DFT results

1. WTaS2Se2 (P3m1), neutral antisite Ta on the W sublattice, supercell size: 24 atoms, reference: pure elements: GGA-PBE (remark: doubtful: it includes the strain energy of another functional's geometry) formation enthalpy -0.8 eV
2. Si7C (P-43m), neutral C interstitial, 32-atom cell, Si-rich: PET-OMAD-S (machine-learned potential) formation enthalpy 0.6 eV
3. Al4As2SbP (R3m), neutral As vacancy (site 1 of 2), supercell size: 32 atoms, reference: pure elements: LDA formation enthalpy 3.7 eV
4. Ge3Si3N8 (P-6), neutral Si vacancy, 28-atom cell, from the pure elements: MACE-MPA-0 (machine-learned potential) formation enthalpy 11.4 eV
5. TiRuIrAl (Cmm2), neutral Ir-on-Ru antisite, under +3.6% of biaxial strain in the (110) plane, 32-atom cell, from the pure elements: SevenNet-l3i5 (machine-learned potential) formation enthalpy -0.4 eV
6. Sn2HfSe6 (C2/m), neutral Se vacancy (next to 1 Hf and 2 Sn), supercell size: 27 atoms, reference: pure elements: optB86b-vdW (remark: doubtful: it includes the strain energy of another functional's geometry) formation enthalpy 1.5 eV
7. Na4K4AsPCl2 (Pm), neutral P self-interstitial, supercell size: 24 atoms, reference: pure elements: PET-OMat-S (machine-learned potential) formation enthalpy 0.4 eV
8. WMoTe4 (P-6m2), neutral Te interstitial, 24-atom cell, from the pure elements: PBE+D3(BJ) formation enthalpy 4.8 eV
9. LuTiSi (P4/nmm), neutral Si-on-Ti antisite, 24-atom cell, from the pure elements: GGA-PBE formation enthalpy 0.1 eV
10. NiCo3Si8 (Cmmm), neutral Si vacancy (next to 3 Co and 1 Ni), supercell size: 24 atoms, reference: pure elements: SevenNet-l3i5 (machine-learned potential) formation enthalpy 1.8 eV
11. Cd2Na5As3 (I4/mmm), neutral Na self-interstitial, supercell size: 30 atoms, reference: pure elements: r²SCAN formation enthalpy 0.6 eV
12. Nb5C2N3 (P-6m2), neutral N vacancy (site 2 of 2), supercell size: 40 atoms, reference: pure elements: GGA-PBEsol formation enthalpy 4.4 eV